Simulation summary

| formula | symmetry | case | theory | remark | result |
|---|---|---|---|---|---|
| Im3̄m Mo(110)/Pn3̄m Cu₂O(110) | - | - | r2SCAN+rVV10 | this method failed a lab check: work of separation | work of separation 2.75 J/m² |
| Ba₄MgSi₂N₆ | Fddd, No. 70 | - | r2SCAN + spin-orbit coupling | - | undoped Seebeck coefficient (900 K) -582 μV/K |
| Ba₆SrZr(BO₃)₆ | R3̄, No. 148 | La atom occupying a Ba lattice site, at the allowed chemical potentials that minimize its formation energy | r2SCAN with HSE06 band edges | - | formation energy with Fermi level in mid gap -0.30 eV |
| BaNb2O3(PO4)2 | R-3c | holes | HSE06 + spin-orbit coupling | The holes are so heavy that they may hop rather than move in bands, which the calculation assumes | Seebeck coefficient at 600 K (doping 1e+18 per cm³) 805 μV/K; Seebeck coefficient at 600 K (doping 1e+19 per cm³) 607 μV/K; Seebeck coefficient at 600 K (doping 1e+20 per cm³) 410 μV/K; Seebeck coefficient at 600 K (doping 1e+21 per cm³) 217 μV/K |
| Sc₃Ir₂Pd | P4/mmm, No. 123 | 193Ir nuclear gamma resonance (NGR) spectrum | r2SCAN | - | quadrupole splitting (Ir) 1.28 mm/s; field gradient Vzz (Ir) 8.28 ×10²¹ V/m²; field gradient's asymmetry (Ir) 0.00 |
| B4 magnesium sulphide | - | - | r2SCAN | - | powder d 0.67 pm/V; largest d with pump and harmonic polarised alike 0.80 pm/V; Miller ratio 0.032 pm/V |
| lutetium orthoaluminate perovskite | - | - | r2SCAN | - | electron polaron mass 1.2 m_e; hole polaron mass 13 m_e |
| CuSe₂Br₆ | P1̄, No. 2 | - | r2SCAN+rVV10 shifted to the HSE06 gap | - | direct absorption at 589 nm 11 per μm |
| Fm-3m Cu(100) on I4mm Pb2ZrTiO6(110) [perovskite (100)] | - | - | r2SCAN+rVV10 with HSE06 band edges | this method failed a lab check: a barrier's change between two metals on one substrate | electron barrier 0.34 eV |
| ScMn₂Si₂ | I4/mmm, No. 139 | - | r2SCAN + spin-orbit coupling | - | orbital moments (spins along c, Mn) 0.020 μB; orbital moments (spins along a, Mn) 0.018 μB |
| NbVSe₄ | P6̄m2, No. 187 | - | r2SCAN + spin-orbit coupling | - | magnetic anisotropy constant -2.35 MJ/m³; magnetic anisotropy energy -0.95 meV per magnetic atom |
| La₂Ti₂SiO₉ | C2/m, No. 12 | missing Si atom | r2SCAN with HSE06 band edges | - | unpaired electrons (charge +4) 2 |